Calculated properties

With hybrid DFT (HSE06), we obtain for an O vacancy with added H near the interface of monoclinic HfO2(001) on amorphous SiO2 (2.5 Å into the monoclinic HfO2 from interface 1) (remark: one site in one model; the passivant doesn't stay bonded at the defect; its depth differs with its charge; this method missed its lab check) an a$_{iso}$ (177Hf, atom with the most spin, q = +2) of 223.7 MHz. With hybrid DFT (HSE06), we obtain for HfO$_2$/GaAs(110) interface with a nearby oxygen vacancy (4.2 Å into amorphous HfO$_2$ from interface 1, the upper GaAs(110) face against HfO$_2$, site bonded to 4 Hf) (remark: one site in one model; this method missed its lab check) an a$_{iso}$ (177Hf, atom with the most spin, q = +1) of 328.2 MHz. With hybrid DFT (HSE06), we obtain for an O vacancy near the interface of amorphous La2O3 on amorphous HfO2 (4.1 Å into the amorphous HfO2 from interface 2, at a site bonded to 3 Hf) (remark: one site in one model; this method missed its lab check) an a$_{iso}$ (177Hf, atom with the most spin, q = +1) of 171.3 MHz.